Computed values

r²SCAN predicts that neutral Sn on the Ni site in Ni3InSnSe2 (R-3m, #166) (28-atom simulation cell, with respect to the elemental phases) has a formation energy of 2.54 eV.
MACE-MPA-0 (machine-learned potential) predicts that TaVMn2Co4 (P4/mmm) has an average volume per atom of 12.5 Å^3/atom.
LDA predicts that a sheet of MnSnSe4 (P2/m) (1 layer) (remark: doubtful: it includes the strain energy of another functional's geometry) has an E_f of -0.22 eV/atom.
HSE06 predicts that the (100) face of In2Al3P5 (C2, #5) (4.4 Å thick film) has an ionization energy of 5.13 eV.
PET-MAD-S 1.6 (machine-learned potential) predicts that Au2In3Sb (P-4m2, #115) has an elastic stiffness coefficient c44 of 5.68 GPa and a ν_VRH of 0.439.
HISS gives O at the F position (3-fold site) in Rb3LuF6 (C2/m, #12) (1 out of 18) a calculated widest band gap in the vicinity of the Fermi level of 4.998 eV, a calculated electronic gap between occupied and empty levels of 4.998 eV, a total spin magnetic moment of the cell of 1 μB and a largest atomic spin magnetic moment of 0.893 μB.
LDA gives the (10-10) surface of Mg5Cu (P-62m) (9.2 Å film) an E_vac − EF of 3.56 eV.
HSE06 gives the (110) face of TaPt5 (C2/m, #12) (14.1 Å thick film) an electronic density of states near the Fermi level (within about 0.2 eV) of 0.451 states/eV per atom.
rVV10 predicts that Sb2SSe2 (C2/m) has an average volume per atom of 27.1 Å^3/atom.
DD-RSH-CAM gives a neutral Zr-site vacancy in Cs2ZrO3 (Cmcm, #63) (cell size N_atoms = 36) a total spin magnetic moment of the cell of 4 μB and a largest atomic spin magnetic moment of 0.797 μB.
vdW-DF-C09 predicts that Zr3AuN (Pm-3m, #221) has an average volume per atom of 17.2 Å^3/atom.
MVS gives Ru2IrCo4 (Cm) a net magnetization of 1.20 μ_B/atom.
r²SCAN+SOC gives LaY3Hf3 (Amm2) an electronic density of states near the Fermi level (within about 0.4 eV) of 1.337 states/eV per atom.
r²SCAN+SOC predicts that the (110) face of La2ZnIn (P4/mmm, #123) (8.0 Å thick film) has a γ_surf of 0.85 J m-2.
r²SCAN gives MnAgIn2Se3S (Cm, #8) a net magnetization of 0.55 μ_B/atom.
PBEsol gives the (110) face of GaSn2Sb (I-42d, #122) (4.5 Å thick film) a γ_surf of 0.54 J m-2.
HSE06 gives the (100) face of CaMg2Cu4 (I4/mmm, #139) (16.4 Å thick film) an E_vac − EF of 3.95 eV.
r²SCAN predicts that Cd2In2O5 (R3m) has an E_f of -1.50 eV/atom.
r²SCAN predicts that Hg2Mg3STe3Se (Pm, #6) has an excess enthalpy over a mechanical mixture of R3m Hg2Mg3SSe4 and R3m Hg2Mg3STe4 of -2.882 meV per atom.
r²SCAN gives Nb at the Ga position in L12 Fe3Ga (Pm-3m, #221) (1 out of 8) a substitution energy of 1.89 eV.
LDA predicts that Ta4Pt2CoNiCu4Al4 (I-42m) has an electronic density of states near the Fermi level (within about 0.4 eV) of 0.435 states/eV per atom.
r²SCAN predicts that CoNi5 (P2/m, #10) has an average volume per atom of 10.6 Å^3/atom.
PET-OMat-S (machine-learned potential) predicts that a neutral Ir-site vacancy in IrAsTe (Pmn21, #31) (24-atom simulation cell, with respect to the elemental phases) has a formation energy of 2.60 eV.
SevenNet-l3i5 (machine-learned potential) gives the (110) face of MgRuIrGe (F-43m, #216) (8.5 Å thick film) a γ_surf of 1.48 J m-2.